Calculated properties

Within r2SCAN, CoNi₂Ge₄ (space group R3̄m) is found to have a lattice constant a of 3.709 Å, a cell length c of 25.09 Å, a density ρ of 7.777 g/cm^3 and an average nearest-neighbor distance of 2.379 Å.
Zn₂MnPN₄ (space group Amm2) was studied in WC, where its maximum local spin moment equals 3.573 μ_B.
TlCaSbBr₆ (space group P312) was studied in DD-r2SCANH, where its calculated lowest direct band-gap energy E_dir equals 4.235 eV.
Hf2NbMn3 (space group R-3m) was studied in r2SCAN+SOC, where its density of electronic states g(E) within roughly 0.2 eV on either side of the Fermi level equals 0.666 states/eV per atom, its maximum local spin moment equals 2.425 μ_B and its largest single-atom μ_orb (magnitude) equals 0.048 μ_B.
Nb5Cu2 (space group I4/mmm) was studied in MACE-MPA-0 (machine-learned potential), where its elastic tensor component C44 equals 30.15 GPa, its Poisson's ratio ν_H in the Hill approximation equals 0.384, its longitudinal sound speed in the polycrystalline material equals 5.231 km/s, its polycrystalline transverse sound velocity equals 2.270 km/s and its elastic Debye temperature θ_D equals 299.1 K.
Pt₂NiZn (space group Pmmm) (AFM, alternating (001) planes) was studied in r2SCAN, where its density of electronic states g(E) within roughly 0.4 eV on either side of the Fermi level equals 0.703 states/eV per atom, its maximum local spin moment equals 1.003 μ_B and its relative energy E_rel (FM-initialized state taken as zero) equals 20.68 meV per Ni atom.
LaAu₄Ge₃ (space group P4/mmm) was studied in PBEsol (remark: without LO-TO splitting), where its maximum zone-center phonon frequency (no LO-TO splitting) equals 243 cm⁻¹.
Within HSE06, Al7Sb5As2 (space group R3m) (+1% biaxial strain in the (0001) plane) is found to have a calculated lowest direct band-gap energy E_dir of 1.082 eV.
ordered FeSn₀.₈Si₀.₂ (space group P4/mmm) was studied in r2SCAN (remark: doubtful: it includes the strain energy of another functional's geometry), where its heat of formation equals 0.51 eV per atom.
Within PBEsol, Fe₂Pt₃Ni₂ (space group Cm) (biaxially strained by -3% in the (010) plane, cell otherwise fixed) is found to have a net spin moment of 1.09 μ_B/atom.
AlInSi₂S₆ (space group P312) was studied in r2SCAN+D3(BJ), where its bulk modulus equals 40 GPa.
Within r2SCAN+D3(BJ), C₂₀H₁₄N₂O₈ (space group P1̄) (P = 2 GPa) (remark: without LO-TO splitting) is found to have a maximum zone-center phonon frequency (no LO-TO splitting) of 3244 cm⁻¹.
LiCaLuF6 (space group P3) was studied in r2SCAN, where its heat of formation equals -4.08 eV per atom.
Within r2SCAN, La₂CoAg (space group P2/m) is found to have a density of electronic states g(E) within roughly 0.2 eV on either side of the Fermi level of 0.853 states/eV per atom, an average Fermi velocity of 3.607 10⁵ m/s and a relative energy vs. the P21/m polymorph of 59.64 meV/atom.
Within SCAN+rVV10, YSc₂Te₃ (space group P3̄m1) is found to have a density of electronic states g(E) within roughly 0.2 eV on either side of the Fermi level of 0.680 states/eV per atom.
inverse spinel Mg2TiO4 (space group Imma) (+3% biaxial strain in the (001) plane) was studied in rigid-ion Morse (force field), where its strain-induced change in total energy equals 11.12 meV/atom and its mean biaxial stress (tension positive) equals 5.218 GPa.
Within vdW-DF-cx, Pd₅Mn₂Sb (space group I4/mmm) (remark: not the ground state) is found to have a calculated band gap of 0.00 eV.
Ni₆AlSe₂ (space group I4mm) was studied in PBEsol, where its heat of formation equals -0.37 eV per atom.
SnTiBr₆ (space group Fm3̄m) was studied in PBEsol, where its volume per atom equals 39.0 A^3/atom.
Within WC, SrCaMg₂Zn₂Ge₄ (space group C222) (remark: doubtful) is found to have a density of electronic states g(E) within roughly 0.2 eV on either side of the Fermi level of 0.311 states/eV per atom.
IrRh₃Al₁₂ (space group Imm2) (+5.4% [100]/[001] shear strain) was studied in CHGNet 0.3.0 (machine-learned potential), where its strain-induced change in total energy equals 1.006 meV/atom and its τ_shear equals 0.432 GPa.
PdCu₂Si (space group I4/mmm) was studied in r2SCAN, where its density of electronic states g(E) within roughly 0.2 eV on either side of the Fermi level equals 0.298 states/eV per atom and its average Fermi velocity equals 8.281 10⁵ m/s.
Zr₂TiPtSe₈ (space group P2/m) (P = 3 GPa) was studied in rev-vdW-DF2, where its density of electronic states g(E) within roughly 0.4 eV on either side of the Fermi level equals 0.285 states/eV per atom.
Within LDA, C₁₄F₈S₂ (space group P2₁/c) (remark: doubtful: it relaxed to a cell whose proportions differ from the given one's by over 8%) is found to have an electron effective mass m* of 2.93 m₀.